Simulation summary

When Er substituting for Bi (site 2 of 2) in GeBi4Te7 (space group P-3m1) (1 in 12) is calculated with hybrid DFT (HSE06), the calculated ε(lowest unoccupied) − ε(highest occupied) is 1.030 eV, the net magnetic moment of the simulation cell (spin only) is 3 μB and the max. atomic spin moment m$_{s}$ is 2.967 μB.

We ran DFT (LDA) on an atomically thin sheet of TiSn$_{3}$S$_{3}$Se$_{5}$ (space group Pm) (2-layer) (remark: doubtful) and found that its E$_{vac}$ − E$_{VBM}$ is 6.2 eV.

We ran hybrid DFT (HSE06) on the (10$\bar{1}$0) surface plane of MnCoGe (space group P$\bar{6}$2m) (5.3 Å thick film) and found that its calculated band gap E$_{g}$ is 0.0 eV.

When the neutral point defect V$_\text{Si}$ in Sr$_{2}$IrCoSi$_{2}$ (space group P$\bar{4}$m2) (24-atom host supercell) is calculated with DFT (r2SCAN), the average outward displacement of the defect's nearest neighbors is -0.037 angstrom and the maximum host-atom displacement is 0.127 angstrom.